First-principles data

| compound | system | method | shortest Co_ads–Co_surf distance [Å] | d$_{min}$(Co–Al), adsorbate Co to surface Al [Å] | Co–C bond length in the adsorbate [Å] | C–O bond length in the adsorbate [Å] |
|---|---|---|---|---|---|---|
| Co(CO) adsorbed on Al/Co-terminated CoAl(110) precovered with 6.6 CO per nm² | 0.91 nm² cell | rev-vdW-DF2 | 2.30 | 2.46 | 1.79 | 1.15 |